Calculated properties

tetragonal ZrCd [No. 129]; r²SCAN; bulk modulus B0 87 GPa
krauskopfite (BaSi₂O₄(OH)₂·2H₂O); r²SCAN; bulk modulus B0 46 GPa
Zn2TiWO6 [R3]; r2SCAN+U; bulk modulus B0 215 GPa
tetragonal MgIn₅Ga [No. 123]; r²SCAN; bulk modulus B0 43 GPa
hexagonal LaAu₆Ga₄ [No. 187]; r²SCAN; bulk modulus B0 114 GPa
hexagonal HfAuGa [No. 187]; r²SCAN; bulk modulus B0 146 GPa
Ti(SeO3)2 [P21/c]; r²SCAN; bulk modulus B0 48 GPa
tetragonal SrY₄Ag₅ [No. 123]; r²SCAN; bulk modulus B0 61 GPa